| Crystal | Space group | System | Theory | Strain normal to the (001) plane [%] |
|---|---|---|---|---|
| CeScSi | I4/mmm, no. 139 | -3% isotropic strain within the (001) plane | DFT (PBEsol) | 1.792 |